Calculated properties

We ran r²SCAN on a random mixed crystal of Co0.5Fe0.5Sn2 in #140 and found that its mean absolute spin magnetic moment within Co atomic spheres is 0.74 Bohr magnetons and its mean absolute spin magnetic moment within Fe atomic spheres is 2.47 Bohr magnetons.